First-principles data

According to r2SCAN+rVV10, one F atom on free-standing graphene with one N_4V_2 centre (a divacancy whose 4 rim atoms are N) (at the transition state for permeation) has a total magnetization of 1 μ_B. According to HSE06, a single O vacancy near where Al2O3 meets the In-terminated (001) face of InAs (4.5 Å into the amorphous Al2O3 from interface 2, the lower cation-terminated (001) face of InAs against Al2O3, at a site bonded to 3 Al) (remark: one site in one model) has a net spin moment of the cell at charge +2 of 0.00 μ_B and a d(Al–Al), shortest across the vacancy in the +2 charge state of 3.36 angstrom. At the HSE06 level, an O vacancy with added H near the interface of amorphous La2O3 on amorphous SiO2 (3.1 Å into the amorphous La2O3 from interface 1) (remark: one site in one model) shows a net spin moment of the cell at charge -1 of 0.00 μ_B, a shortest interatomic distance from the H atom to a bonded neighbour, La, charge state -1 of 2.369 angstrom, a net atomic charge on the H atom from IAO population analysis, charge state -1 of -0.31 e and a largest Hirshfeld atomic magnetic moment, on La, in charge state -1 of 0.13 μ_B. At the HSE06 level, vacant O site near the boundary between Al2SiO5 and GaN(0001) (depth 2.6 Å in a-Al2SiO5 from interface 1 with the Ga face (0001) of GaN, site with 2 Si neighbours) (remark: one site in one model) shows a net spin moment of the cell at charge +2 of 0.00 μ_B and a d(Si–Si), shortest across the vacancy in the +2 charge state of 3.98 angstrom. At the HSE06 level, an O vacancy with 2 N in place of 2 O beside it near the interface of HfO2 on Si(001) (located 0.3 Å into the amorphous HfO2 film from interface 1, the upper (001) silicon surface) (remark: one site in one model; the defect moves or rebonds away from this site) shows a net spin moment of the cell at charge 0 of 0.00 μ_B. At the HSE06+D3(BJ) level, an interstitial H defect in the near-interface region of an amorphous Al2O3/monolayer WSe2 stack (depth 0.4 Å in 1L-WSe2 (from interface 2), 1 O neighbours at q = +1, 1 Al neighbours at q = -1) (remark: one site in one model) shows a net spin moment of the cell at charge -1 of 0.00 μ_B, a shortest interatomic distance from the H atom to a bonded neighbour, Al, charge state -1 of 1.579 angstrom and a net atomic charge on the H atom from IAO population analysis, charge state -1 of -0.29 e. At the HSE06 level, interstitial C near the SiO2/4H-SiC interfaces on both polar faces (model 3) (0.6 Å into the amorphous SiO2 from interface 2, the C face, (000-1), of 4H-SiC against SiO2, bonded to 1 C + 1 O at charge +2, bonded to 1 C + 1 H + 2 Si at charge -2) (remark: one site in one model) shows a net spin moment of the cell at charge 0 of 0.00 μ_B, a shortest interatomic distance from the C atom to a bonded neighbour, O, charge state 0 of 1.238 angstrom and a net atomic charge on the C atom from IAO population analysis, charge state 0 of 0.05 e. At the HSE06+D3(BJ) level, an O vacancy with added H near the interface of amorphous Al2O3 on SnO(001) (a-Al2O3 side of interface 1, d = 1.1 Å) (remark: one site in one model) shows a net spin moment of the cell at charge 0 of 1 μ_B, a shortest interatomic distance from the H atom to a bonded neighbour, Al, charge state 0 of 1.745 angstrom, a net atomic charge on the H atom from IAO population analysis, charge state 0 of -0.24 e and a largest Hirshfeld atomic magnetic moment, on Al, in charge state 0 of 0.51 μ_B. At the HSE06-D3(BJ) on r2SCAN+rVV10 geometries level, a single Br atom interacting with a perfect free-standing monolayer of 1H-WS2 (at the transition state for permeation) (remark: bonds of the sheet break open; new bonds form within the sheet) shows a total magnetization of 1 μ_B and a computed Γ-point band gap (81-atom sheet supercell) of 0.62 eV. At the HSE06 level, near-interface N_O in an a-Al2O3/a-InGaZn4O7 stack (interface 1, depth 5.2 Å into a-Al2O3, 3 aluminum neighbors) (remark: one site in one model) shows a net spin moment of the cell at charge +1 of 0.00 μ_B, a shortest interatomic distance from the N atom to a bonded neighbour, O, charge state +1 of 1.540 angstrom and a net atomic charge on the N atom from IAO population analysis, charge state +1 of -0.67 e. At the RPBE-D3(0) on r2SCAN+rVV10 geometries level, one N atom on free-standing monolayer 1H-WS2 with two S vacancies, one in each face and as close as they can be (at the transition state for passing through) (remark: bonds of the sheet break open) shows a total magnetization of 1 μ_B. At the HSE06 level, an As vacancy near the interface of pseudomorphic In0.5Al0.5As on In0.5Ga0.5As(001) (0.7 Å into the In0.5Ga0.5As from interface 1, at a site bonded to 1 Al + 1 Ga + 2 In) (remark: one site in one model) shows a net spin moment of the cell at charge +2 of 1 μ_B, a d(In–In), shortest across the vacancy in the +2 charge state of 3.93 angstrom and a largest Hirshfeld atomic magnetic moment, on In, in charge state +2 of 0.25 μ_B.